Simulation summary

We ran rev-vdW-DF2 on Ni(tmeda)Cl adsorbed on Ni/Si-terminated NiSi(010) (axes b < a < c) (tmeda: tetramethylethylenediamine) and found that its minimum bond length from adsorbed-species nickel to surface silicon is 2.23 Å, its minimum bond length from adsorbed-species chlorine to surface nickel is 2.33 Å, its maximum Ni–N bond distance in the adsorbate is 2.20 Å, its maximum C–N bond distance in the adsorbate is 1.49 Å, its adsorbate C–C bond length is 1.51 Å and its adsorbate Ni–Cl bond length is 2.40 Å.